According to PBEsol+D3(BJ), Cd4Rb2Cs2SbAs3 (I4mm, tetragonal) (remark: doubtful: it includes the strain energy of another functional's geometry) has an excess enthalpy over a mechanical mixture of P4mm CsRbCd2Sb2 and P4mm CsRbCd2As2 of 10.28 meV/atom.